Calculated properties

SrBi2O4 [R-3m, no. 166] was studied in r2SCAN+U, where its net magnetization equals 0.00 μB/atom.
copper zinc silicon selenide [I-42m, no. 121] was studied in DFT (r2SCAN), where its net magnetization equals 0.00 μB/atom.